Calculated properties

[HSE06 + Boltzmann transport with a constant mean free path] Sc3RhC4 (scandium rhodium carbide) in C2/m, r2SCAN-relaxed structure, c < a < b (remark: the same calculation in r2SCAN missed its lab check; so anisotropic that a polycrystal's value can lie far from the mean): ordinary weak-field Hall coefficient at 295 K (negative if electron-like) (averaged over directions) = 11.4 ×10⁻¹⁰ m³/C
[HSE06 + Boltzmann transport with a constant mean free path] Zr5CSb3 in P63/mcm, crystal structure from r2SCAN (remark: the same calculation in r2SCAN missed its lab check): ordinary weak-field Hall coefficient at 295 K (negative if electron-like) (field along a) = -5.28 ×10⁻¹⁰ m³/C, ordinary weak-field Hall coefficient at 295 K (negative if electron-like) (field along c) = -18.6 ×10⁻¹⁰ m³/C, ordinary weak-field Hall coefficient at 295 K (negative if electron-like) (averaged over directions) = -9.74 ×10⁻¹⁰ m³/C
[r2SCAN + Boltzmann transport with a constant relaxation time] SrPdGa3 in Cmcm, r2SCAN structure, axes c < a < b (remark: this method missed its lab check on Hall coefficients for a constant mean free path; a component's sign depends on the scattering that is assumed): ordinary weak-field Hall coefficient at 295 K (negative if electron-like) (field along a) = 1.92 ×10⁻¹⁰ m³/C, ordinary weak-field Hall coefficient at 295 K (negative if electron-like) (field along b) = -0.952 ×10⁻¹⁰ m³/C, ordinary weak-field Hall coefficient at 295 K (negative if electron-like) (field along c) = -1.37 ×10⁻¹⁰ m³/C, ordinary weak-field Hall coefficient at 295 K (negative if electron-like) (averaged over directions) = -0.136 ×10⁻¹⁰ m³/C
[r2SCAN + spin-orbit coupling + Boltzmann transport with a constant mean free path] Lu3Ru2Ge3 (lutetium ruthenium germanide) in Cmcm, r2SCAN-relaxed structure, a < b < c (remark: the same calculation in r2SCAN missed its lab check; so anisotropic that a polycrystal's value can lie far from the mean): ordinary weak-field Hall coefficient at 295 K (negative if electron-like) (field along a) = 4.45 ×10⁻¹⁰ m³/C, ordinary weak-field Hall coefficient at 295 K (negative if electron-like) (field along b) = 7.26 ×10⁻¹⁰ m³/C, ordinary weak-field Hall coefficient at 295 K (negative if electron-like) (field along c) = 8.51 ×10⁻¹⁰ m³/C, ordinary weak-field Hall coefficient at 295 K (negative if electron-like) (averaged over directions) = 6.74 ×10⁻¹⁰ m³/C
[HSE06 + Boltzmann transport with a constant relaxation time] Bi5Cu4S10 (bismuth copper sulfide) in C2/m, r2SCAN-relaxed structure, b < c < a (remark: the same calculation in r2SCAN missed its lab check on Hall coefficients for a constant mean free path; a component's sign depends on the scattering that is assumed; so anisotropic that a polycrystal's value can lie far from the mean): ordinary weak-field Hall coefficient at 295 K (negative if electron-like) (averaged over directions) = 4.01 ×10⁻¹⁰ m³/C
[r2SCAN + Boltzmann transport with a constant mean free path] C14 Laves phase ZrRe2, crystal structure from r2SCAN (remark: this method missed its lab check; the bands' parts of the mean Hall coefficient nearly cancel, so unequal scattering could change even its sign): ordinary weak-field Hall coefficient at 295 K (negative if electron-like) (field along a) = -0.674 ×10⁻¹⁰ m³/C, ordinary weak-field Hall coefficient at 295 K (negative if electron-like) (field along c) = 3.30 ×10⁻¹⁰ m³/C, ordinary weak-field Hall coefficient at 295 K (negative if electron-like) (averaged over directions) = 0.652 ×10⁻¹⁰ m³/C
[LAK + Boltzmann transport with a constant mean free path] Zr2NiAs2 in P63/mmc, r2SCAN structure (remark: the same calculation in r2SCAN missed its lab check): ordinary weak-field Hall coefficient at 295 K (negative if electron-like) (field along a) = -25.8 ×10⁻¹⁰ m³/C, ordinary weak-field Hall coefficient at 295 K (negative if electron-like) (field along c) = -27.7 ×10⁻¹⁰ m³/C, ordinary weak-field Hall coefficient at 295 K (negative if electron-like) (averaged over directions) = -26.5 ×10⁻¹⁰ m³/C
[LAK + Boltzmann transport with a constant mean free path] Pd7P3 (palladium phosphide) in R-3, crystal structure from r2SCAN (remark: the same calculation in r2SCAN missed its lab check; the mean Hall coefficient's sign depends on the scattering that is assumed): ordinary weak-field Hall coefficient at 295 K (negative if electron-like) (field along a) = 1.08 ×10⁻¹⁰ m³/C, ordinary weak-field Hall coefficient at 295 K (negative if electron-like) (field along c) = 3.88 ×10⁻¹⁰ m³/C, ordinary weak-field Hall coefficient at 295 K (negative if electron-like) (averaged over directions) = 2.01 ×10⁻¹⁰ m³/C